First-principles data

CoCN2 [R-3m] by PET-OMat-S (machine-learned potential) => Voigt–Reuss–Hill shear modulus 51.47 GPa, E_Hill 138.9 GPa, elastic constant C11 197.3 GPa, elastic constant C12 78.56 GPa, elastic constant C13 131.7 GPa, elastic constant C33 447.4 GPa
tetragonal SnLa3 [I4/mmm] by PET-OMAD-S (machine-learned potential) => Voigt–Reuss–Hill shear modulus 17.92 GPa, E_Hill 47.40 GPa, elastic constant C11 64.08 GPa, elastic constant C12 49.87 GPa, elastic constant C13 27.65 GPa, elastic constant C33 65.29 GPa
monoclinic Hg4Cd2SeS5 [Cm] by MACE-MPA-0+D3(BJ) (machine-learned potential) => Voigt–Reuss–Hill shear modulus 12.22 GPa, E_Hill 34.04 GPa, highest Γ-point phonon frequency of the simulation cell 272.6 cm⁻¹, mixing enthalpy with respect to Cmc21 CdHg2S3 and Cmc21 CdHg2Se3 2.122 meV atom⁻¹, ν (Hill average) 0.394, longitudinal wave velocity of the polycrystalline aggregate 3.237 km/s
trigonal Ca2SrO3 [P-3m1] by rigid-ion Morse (force field) => Voigt–Reuss–Hill shear modulus 56.26 GPa, E_Hill 142.8 GPa, elastic constant C11 172.4 GPa, elastic constant C12 58.20 GPa, elastic constant C13 76.86 GPa, elastic constant C33 157.7 GPa
tetragonal GaCs2Cl5 [I4mm] by DFT (PBEsol) => Voigt–Reuss–Hill shear modulus 4.91 GPa, E_Hill 12.81 GPa, elastic constant C11 16.14 GPa, elastic constant C12 6.88 GPa, elastic constant C13 8.98 GPa
tetragonal SnSrBa2O [P4/mmm] by DFT (r2SCAN) => Voigt–Reuss–Hill shear modulus 30.16 GPa, E_Hill 73.19 GPa, highest Γ-point phonon frequency of the simulation cell 208.0 cm⁻¹, mixing enthalpy with respect to Pm-3m Ba3SnO and Pm-3m Sr3SnO 23.38 meV atom⁻¹, ν (Hill average) 0.213, longitudinal wave velocity of the polycrystalline aggregate 3.944 km/s
tetragonal Au2CuAsSe4 [I-42m] by MACE-MPA-0 (machine-learned potential) => Voigt–Reuss–Hill shear modulus 5.34 GPa, E_Hill 15.49 GPa, elastic constant C11 52.07 GPa, elastic constant C12 47.66 GPa, elastic constant C13 51.41 GPa, elastic constant C33 70.72 GPa
Co2NiZnN [P4/mmm] by PET-OMat-S (machine-learned potential) => Voigt–Reuss–Hill shear modulus 84.58 GPa, E_Hill 220.2 GPa, elastic constant C11 336.0 GPa, elastic constant C12 95.99 GPa, elastic constant C13 115.0 GPa, elastic constant C33 342.6 GPa
orthorhombic ordered Sn0.1Si0.9 [Imm2] by PET-OMAD-S (machine-learned potential) => Voigt–Reuss–Hill shear modulus 43.10 GPa, E_Hill 109.7 GPa, ν (Hill average) 0.273, empirical-model Hv 6.508 GPa, longitudinal wave velocity of the polycrystalline aggregate 6.887 km/s, polycrystalline shear wave velocity 3.849 km/s
tetragonal NiIrY2B2N2 [P-4m2] by MACE-MPA-0 (machine-learned potential) => Voigt–Reuss–Hill shear modulus 92.06 GPa, E_Hill 237.6 GPa, elastic constant C11 272.7 GPa, elastic constant C12 157.7 GPa, elastic constant C13 126.6 GPa, elastic constant C33 332.9 GPa
trigonal PtSnZrS6 [P3m1] by PET-OMAD-S+D3(BJ) (machine-learned potential) (remark: doubtful: it relaxed to a cell whose proportions differ from the given one's by over 8%) => Voigt–Reuss–Hill shear modulus 33.24 GPa, E_Hill 83.36 GPa, elastic constant C11 151.9 GPa, elastic constant C12 45.35 GPa, elastic constant C13 29.40 GPa, elastic constant C33 57.88 GPa
Hf2IrCo3 [R-3m] by PET-OMat-S (machine-learned potential) => Voigt–Reuss–Hill shear modulus 84.05 GPa, E_Hill 219.5 GPa, elastic constant C11 315.6 GPa, elastic constant C12 133.2 GPa, elastic constant C13 134.3 GPa, elastic constant C33 266.6 GPa
TaTiSi [Fmmm] by PET-OMat-S (machine-learned potential) => Voigt–Reuss–Hill shear modulus 99.44 GPa, E_Hill 250.1 GPa, ν (Hill average) 0.258, longitudinal wave velocity of the polycrystalline aggregate 5.838 km/s, polycrystalline shear wave velocity 3.336 km/s, elastic Debye temperature θ_D 438.8 K
Cs2Rb2HFBr2 [P2/m] by DFT (PBEsol) => Voigt–Reuss–Hill shear modulus 6.66 GPa, E_Hill 17.10 GPa, highest Γ-point phonon frequency of the simulation cell 580.9 cm⁻¹, ν (Hill average) 0.283, longitudinal wave velocity of the polycrystalline aggregate 2.426 km/s, polycrystalline shear wave velocity 1.333 km/s
rhombohedral ordered InP0.5As0.5 [R-3m] by GFN1-xTB (tight binding) => Voigt–Reuss–Hill shear modulus 16.65 GPa, E_Hill 44.94 GPa, elastic constant C11 60.22 GPa, elastic constant C12 35.63 GPa, elastic constant C13 37.30 GPa, elastic constant C33 131.7 GPa
triclinic SbSe2S3F [P1] by PET-MAD-S 1.6+D3(BJ) (machine-learned potential) => Voigt–Reuss–Hill shear modulus 8.67 GPa, E_Hill 21.50 GPa, ν (Hill average) 0.240
tetragonal KNaSeO4 [I-4] by SevenNet-l3i5 (machine-learned potential) => Voigt–Reuss–Hill shear modulus 5.45 GPa, E_Hill 15.18 GPa, elastic constant C11 38.91 GPa, elastic constant C12 19.30 GPa, elastic constant C13 18.98 GPa, elastic constant C33 24.81 GPa
rhombohedral ScCsSe2 [R3m] by PET-OMat-S (machine-learned potential) => Voigt–Reuss–Hill shear modulus 21.20 GPa, E_Hill 53.49 GPa, elastic constant C11 63.46 GPa, elastic constant C12 23.23 GPa, elastic constant C13 20.32 GPa, elastic constant C33 83.01 GPa
tetragonal CsN3 [P4/mmm] by SevenNet-l3i5+D3(BJ) (machine-learned potential) => Voigt–Reuss–Hill shear modulus 5.90 GPa, E_Hill 15.89 GPa, elastic constant C11 26.07 GPa, elastic constant C12 5.98 GPa, elastic constant C13 10.93 GPa, elastic constant C33 61.90 GPa
rhombohedral Sc2N [R-3m] by PET-OMat-S (machine-learned potential) => Voigt–Reuss–Hill shear modulus 53.17 GPa, E_Hill 134.0 GPa, elastic constant C11 217.9 GPa, elastic constant C12 55.90 GPa, elastic constant C13 25.70 GPa, elastic constant C33 193.1 GPa
La3Y3Mg2InAl3 [Imm2] by PET-OMat-S (machine-learned potential) => Voigt–Reuss–Hill shear modulus 28.89 GPa, E_Hill 72.04 GPa, highest Γ-point phonon frequency of the simulation cell 220.1 cm⁻¹, mixing enthalpy with respect to F-43m LaYInAl and F-43m LaYMgAl -1.359 meV atom⁻¹, ν (Hill average) 0.247, longitudinal wave velocity of the polycrystalline aggregate 4.255 km/s
orthorhombic NiPtRuTa [Pmmm] by MACE-MPA-0 (machine-learned potential) => Voigt–Reuss–Hill shear modulus 135.8 GPa, E_Hill 350.4 GPa, ν (Hill average) 0.290, longitudinal wave velocity of the polycrystalline aggregate 5.450 km/s, polycrystalline shear wave velocity 2.962 km/s, elastic Debye temperature θ_D 404.6 K
rhombohedral CdSrO2 [R-3m] by PET-OMAD-S (machine-learned potential) => Voigt–Reuss–Hill shear modulus 43.01 GPa, E_Hill 114.0 GPa, elastic constant C11 177.5 GPa, elastic constant C12 93.58 GPa, elastic constant C13 67.39 GPa, elastic constant C33 166.8 GPa
trigonal GaYN2 [P3m1], same cell size and shape as YAlN2 by DFT (PBEsol) => Voigt–Reuss–Hill shear modulus 34.21 GPa, E_Hill 95.32 GPa, elastic constant C11 208.4 GPa, elastic constant C12 106.8 GPa, elastic constant C13 125.9 GPa